Computed values

crystal, case, method, result
third transition state in the aqueous cleavage of the Ge-N bond of GeF3-NH2 (a cluster model of the oxidised surface of a nitride of Ge) by H3PO4, "3 further explicit waters, etchant at 1 mol/L, associative path; at this point: Ge-N breaks and 3 H transfers", B3LYP-D4/C-PCM, Ge–N(leaving group) distance 2.715 Å; imaginary frequency (absolute value) 162 cm-1
second intermediate in the aqueous cleavage of the Ge-N bond of GeF3-NH2 (a cluster model of the oxidised surface of a nitride of Ge) by acid hydrolysis with H3O⁺, "3 further explicit waters, etchant at 1 mol/L, associative path; at this point: adduct", B3LYP-D4/C-PCM, Ge–N(leaving group) distance 1.927 Å; new Ge–O bond length 1.838 Å; angle between the newly bound group and the leaving group at the reaction center 118 degrees
third intermediate in the aqueous cleavage of the Ge-N bond of GeF3-NH2 (a cluster model of the oxidised surface of a nitride of Ge) by HF with H3O⁺, "3 further explicit waters, etchant at 1 mol/L, its parts already together, associative path; at this point: adduct", B3LYP-D4/C-PCM, Ge–N(leaving group) distance 1.996 Å; new Ge–O bond length 1.996 Å; angle between the newly bound group and the leaving group at the reaction center 88 degrees